1. orthorhombic MoGe2, after r2SCAN structural relaxation, unit cell with b < a < c: DFT-PBEsol ballistic conductance per area (across the (001) plane) 0.0928 ×10¹⁵ S/m², ballistic conductance per area (across the (100) plane) 0.0875 ×10¹⁵ S/m², ballistic conductance per area (across the (010) plane) 0.105 ×10¹⁵ S/m², ballistic conductance per area (across the (110) plane) 0.103 ×10¹⁵ S/m², ballistic conductance per area (across the (101) plane) 0.0930 ×10¹⁵ S/m², ballistic conductance per area (across the (011) plane) 0.106 ×10¹⁵ S/m²
2. LaPd2Ga [#62], r²SCAN geometry, cell setting with c < b < a: hybrid DFT (HSE06) ballistic conductance per area (across the (001) plane) 0.277 ×10¹⁵ S/m², ballistic conductance per area (across the (100) plane) 0.282 ×10¹⁵ S/m², ballistic conductance per area (across the (010) plane) 0.348 ×10¹⁵ S/m², ballistic conductance per area (across the (110) plane) 0.327 ×10¹⁵ S/m², ballistic conductance per area (across the (101) plane) 0.283 ×10¹⁵ S/m², ballistic conductance per area (across the (011) plane) 0.314 ×10¹⁵ S/m²
3. Cs2Cu5Se4 [#63], r2SCAN-optimized geometry with lattice parameters a < c < b: r²SCAN + spin-orbit coupling ballistic conductance per area (across the (001) plane) 0.0541 ×10¹⁵ S/m², ballistic conductance per area (across the (100) plane) 0.269 ×10¹⁵ S/m², ballistic conductance per area (across the (010) plane) 0.0257 ×10¹⁵ S/m², ballistic conductance per area (across the (110) plane) 0.263 ×10¹⁵ S/m², ballistic conductance per area (across the (101) plane) 0.259 ×10¹⁵ S/m², ballistic conductance per area (across the (011) plane) 0.0486 ×10¹⁵ S/m²
4. Ca2Rh5B4 [#69], crystal structure from r²SCAN, cell edges a, b, c in order of increasing length: r²SCAN + spin-orbit coupling ballistic conductance per area (across the (111) plane) 0.408 ×10¹⁵ S/m²
5. CrB-type NbB: r²SCAN + spin-orbit coupling (remark: not checked against measurements) ballistic conductance per area (across the (111) plane) 0.498 ×10¹⁵ S/m², ballistic conductance per area (mean over all planes) 0.515 ×10¹⁵ S/m²
6. RhAs [Pnma], r2SCAN structure, axes b < a < c: DFT (r2SCAN) ballistic conductance per area (across the (111) plane) 0.367 ×10¹⁵ S/m²
7. Ca3TlN [#221], after r2SCAN structural relaxation: hybrid DFT (HSE06) ballistic conductance per area (across the (001) plane) 0.332 ×10¹⁵ S/m², ballistic conductance per area (across the (110) plane) 0.433 ×10¹⁵ S/m², ballistic conductance per area (across the (111) plane) 0.501 ×10¹⁵ S/m²
8. α-La3Al11, crystal structure from r²SCAN, cell edges a, b, c in order of increasing length: r²SCAN + spin-orbit coupling ballistic conductance per area (across the (111) plane) 0.283 ×10¹⁵ S/m²
9. Mo3Ir [#223]: DFT-PBEsol (remark: not checked against measurements; the lattice has imaginary phonons at 295 K in one or more functionals) ballistic conductance per area (across the (001) plane) 0.836 ×10¹⁵ S/m², ballistic conductance per area (across the (110) plane) 0.923 ×10¹⁵ S/m², ballistic conductance per area (across the (111) plane) 0.980 ×10¹⁵ S/m², ballistic conductance per area (mean over all planes) 0.924 ×10¹⁵ S/m²
10. BaMg2Pb2 [P4/nmm], r2SCAN structure: LAK ballistic conductance per area (across the (001) plane) 0.0477 ×10¹⁵ S/m², ballistic conductance per area (across the (100) plane) 0.333 ×10¹⁵ S/m², ballistic conductance per area (across the (110) plane) 0.289 ×10¹⁵ S/m², ballistic conductance per area (across the (101) plane) 0.310 ×10¹⁵ S/m², ballistic conductance per area (across the (111) plane) 0.279 ×10¹⁵ S/m²
11. Zr3Rh5 [#63], r2SCAN-relaxed structure, b < c < a: DFT-PBEsol ballistic conductance per area (across the (111) plane) 0.302 ×10¹⁵ S/m²
12. KGa [Pnma], r2SCAN structure, axes b < c < a: hybrid DFT (HSE06) (remark: this method found a gap on its coarse mesh, which may be false) ballistic conductance per area (across the (001) plane) 0.0496 ×10¹⁵ S/m², ballistic conductance per area (across the (100) plane) 0.0420 ×10¹⁵ S/m², ballistic conductance per area (across the (010) plane) 0.276 ×10¹⁵ S/m², ballistic conductance per area (across the (110) plane) 0.252 ×10¹⁵ S/m², ballistic conductance per area (across the (101) plane) 0.0500 ×10¹⁵ S/m², ballistic conductance per area (across the (011) plane) 0.227 ×10¹⁵ S/m²
13. VIr3 [Pm-3m]: DFT (r2SCAN) (remark: not checked against measurements) ballistic conductance per area (across the (001) plane) 0.714 ×10¹⁵ S/m², ballistic conductance per area (across the (110) plane) 0.689 ×10¹⁵ S/m², ballistic conductance per area (across the (111) plane) 0.704 ×10¹⁵ S/m², ballistic conductance per area (mean over all planes) 0.699 ×10¹⁵ S/m²
14. L10 CuAu: DFT-PBEsol (remark: not checked against measurements; the lattice has imaginary phonons at 295 K in one or more functionals) ballistic conductance per area (across the (001) plane) 0.876 ×10¹⁵ S/m², ballistic conductance per area (across the (100) plane) 0.953 ×10¹⁵ S/m², ballistic conductance per area (across the (110) plane) 0.893 ×10¹⁵ S/m², ballistic conductance per area (across the (101) plane) 0.887 ×10¹⁵ S/m², ballistic conductance per area (across the (111) plane) 0.920 ×10¹⁵ S/m², ballistic conductance per area (mean over all planes) 0.909 ×10¹⁵ S/m²
15. skutterudite-type NiP3, after r2SCAN structural relaxation: LAK ballistic conductance per area (across the (001) plane) 0.326 ×10¹⁵ S/m², ballistic conductance per area (across the (110) plane) 0.347 ×10¹⁵ S/m², ballistic conductance per area (across the (111) plane) 0.351 ×10¹⁵ S/m²
16. Heusler LiAg2In: r²SCAN + spin-orbit coupling (remark: not checked against measurements) ballistic conductance per area (across the (001) plane) 0.795 ×10¹⁵ S/m², ballistic conductance per area (across the (110) plane) 0.768 ×10¹⁵ S/m², ballistic conductance per area (across the (111) plane) 0.795 ×10¹⁵ S/m², ballistic conductance per area (mean over all planes) 0.784 ×10¹⁵ S/m²